{"compound": "S6Se4Sn3Ta2", "space_group": "P3m1, trigonal", "system": "under 1.5 GPa", "method": "rev-vdW-DF2", "density of electronic states g(E) within roughly 0.4 eV on either side of the Fermi level [states/eV per atom]": 0.278}
{"compound": "Hf2AlO5", "space_group": "Cmcm", "system": "on the lattice of Ti2AlO5", "method": "SG4", "density of electronic states g(E) within roughly 0.4 eV on either side of the Fermi level [states/eV per atom]": 0.140}
{"compound": "C4MoNbSi2", "space_group": "P3m1, trigonal", "method": "DFT (r2SCAN)", "density of electronic states g(E) within roughly 0.4 eV on either side of the Fermi level [states/eV per atom]": 0.389}
{"compound": "CaTa7O9 (calcium tantalum oxide)", "space_group": "P4/mmm, tetragonal", "system": "cell parameters taken from BaTa7O9", "method": "hybrid DFT (HSE06)", "density of electronic states g(E) within roughly 0.4 eV on either side of the Fermi level [states/eV per atom]": 0.144}
{"compound": "TaV2Rh3Ni6 intermetallic", "space_group": "C2/m, monoclinic", "system": "biaxially strained by +4.5% in the (100) plane, cell otherwise fixed", "method": "DFT (r2SCAN)", "density of electronic states g(E) within roughly 0.4 eV on either side of the Fermi level [states/eV per atom]": 0.984, "strain-induced change in total energy [meV per atom]": 80.44, "⟨σ_∥⟩ (tension positive) [GPa]": 20.87}
{"compound": "FePt5 intermetallic", "space_group": "P4/mmm, tetragonal", "system": "120° spiral magnetic order", "method": "DFT (PBEsol)", "density of electronic states g(E) within roughly 0.4 eV on either side of the Fermi level [states/eV per atom]": 1.304, "maximum site-projected spin moment [μ_B]": 2.841, "energy relative to the FM-initialized state [meV per Fe atom]": 97.65}
{"compound": "Sn4BiAs2 (tin bismuth arsenide)", "space_group": "P1, triclinic", "method": "DFT (r2SCAN)", "density of electronic states g(E) within roughly 0.4 eV on either side of the Fermi level [states/eV per atom]": 0.246}
{"compound": "C7Si9", "space_group": "P3m1, trigonal", "method": "TM", "density of electronic states g(E) within roughly 0.4 eV on either side of the Fermi level [states/eV per atom]": 0.199}
{"compound": "YZn2AlGa intermetallic", "space_group": "P222_1, orthorhombic", "method": "DFT (PBEsol)", "density of electronic states g(E) within roughly 0.4 eV on either side of the Fermi level [states/eV per atom]": 0.245, "relative energy vs. Pma2 ordering [meV per atom]": -0.889}
{"compound": "Fe5Co2Ni5 intermetallic", "space_group": "C2/m, monoclinic", "system": "+3.38% shear deformation between [010] and [001]", "method": "r2SCAN+rVV10", "density of electronic states g(E) within roughly 0.4 eV on either side of the Fermi level [states/eV per atom]": 0.648, "spin polarization ratio near the Fermi energy [%]": -59.41, "maximum site-projected spin moment [μ_B]": 3.044}
{"compound": "Ti3CoS6 (titanium cobalt sulfide)", "space_group": "R3, rhombohedral", "system": "R3 ordered phase, 50% dissimilar pairs", "method": "DFT (r2SCAN)", "density of electronic states g(E) within roughly 0.4 eV on either side of the Fermi level [states/eV per atom]": 0.458, "spin polarization ratio near the Fermi energy [%]": -4.63, "maximum site-projected spin moment [μ_B]": 1.875, "relative energy vs. R-3 ordering [meV per atom]": 3.483}
{"compound": "Ba3La6Fe2Co intermetallic", "space_group": "P-31m, trigonal", "method": "DFT (PBEsol)", "density of electronic states g(E) within roughly 0.4 eV on either side of the Fermi level [states/eV per atom]": 1.121, "Hill-averaged shear modulus G_H [GPa]": 9.33, "isotropic Young's modulus in the Voigt–Reuss–Hill (VRH) scheme [GPa]": 24.55, "second-order elastic constant C11 [GPa]": 46.11, "second-order elastic constant C12 [GPa]": 18.01, "second-order elastic constant C13 [GPa]": 12.63}
{"compound": "Nb2MoReS8 (niobium molybdenum rhenium sulfide)", "space_group": "P3m1, trigonal", "method": "rVV10", "density of electronic states g(E) within roughly 0.4 eV on either side of the Fermi level [states/eV per atom]": 0.529, "maximum site-projected spin moment [μ_B]": 0.140}
{"compound": "MoSnS4", "space_group": "Pmmn", "method": "DFT (PBEsol)", "density of electronic states g(E) within roughly 0.4 eV on either side of the Fermi level [states/eV per atom]": 0.451}
{"compound": "Ni2AuCuIn8 intermetallic", "space_group": "P422, tetragonal", "system": "+0.75% shear deformation between [001] and [110]", "method": "HSEsol", "density of electronic states g(E) within roughly 0.4 eV on either side of the Fermi level [states/eV per atom]": 0.348}
{"compound": "Lu2Co3NiSi4 (lutetium cobalt nickel silicide)", "space_group": "Ibam, orthorhombic", "system": "Ibam ordered phase, 50% dissimilar pairs", "method": "HISS", "density of electronic states g(E) within roughly 0.4 eV on either side of the Fermi level [states/eV per atom]": 0.306}